DFT results

1. GdRhTe in F-43m: r2SCAN maximum magnetic moment on an individual atom 7.05 μB, saturation magnetisation μ_0M_s 1.16 T, energy change from FM to the most stable non-FM ordering 3 meV per magnetic atom
2. alpha-PtO2 in P-3m1, O-site N: the study of a defect (r²SCAN+rVV10, against HSE06's band edges) defect formation energy for a midgap Fermi level, minimized over the allowed atomic chemical potentials 3.04 eV
3. ScZr2Sb in Cmcm: RPA on RPBE's orbitals, for r²SCAN+rVV10's lowest face γ_RPA 1.03 J m⁻²
4. LaMgB3O7 in Cmme: r2SCAN shear modulus 124 GPa, E-modulus 308 GPa
5. ZnPo in F-43m, (100) surface: r2SCAN surface energy per unit area 0.32 J m⁻²
6. MnP-type CrP, He at an interstitial site: PBEsol binding energy for single-He insertion -4.33 eV, relaxation volume Ω_rel of an interstitial helium atom 7.0 Å³, change in total magnetization of the cell upon insertion of one He atom 0.00 μB
7. Na2ZnSnO4 in Pc: the study of doping limits (r²SCAN+rVV10, against HSE06's band edges) lowest Fermi level attainable by p-type doping, referenced to the VBM 1.49 eV, n-type dopability limit below the conduction-band minimum (CBM) -1.068 eV
8. Mg3ZrZn4 in P4/mmm: r2SCAN E_form -0.17 eV/atom
9. CuAu-ordered InGaSb2 in P-4m2, interstitial N: r²SCAN+rVV10, against HSE06's band edges donor energy level below the bottom of the conduction band 0.07 eV, acceptor CTL w.r.t. VBM 0.33 eV, deepest defect energy level (above the VBM or below the CBM, whichever is closer) 0.07 eV
10. aragonite-type LaBO3: r²SCAN+rVV10 net magnetization 0.00 μB per atom
11. Cu2C3S3 in P-1, (100) slab: r2SCAN surface energy per unit area 0.29 J m⁻²
12. ordered W0.25Mo0.75 in Fm-3m, He at an interstitial site: r2SCAN (remark: sensitive to the k-mesh) binding energy for single-He insertion -5.61 eV